First-principles data

We ran QSGW on ilmenite-type NaBiO3 and found that its minimum direct band gap (QSGW) is 4.37 eV. When cubic InP (F-43m, No. 216) is calculated with QSGW, the minimum direct band gap (QSGW) is 1.81 eV. Measurements on it find a band gap of 1.35 eV (sphalerite, at Γ). We ran QSGW on AgIn3Sb2Te2 (P-4m2, No. 115) and found that its minimum direct band gap (QSGW) is 0.67 eV.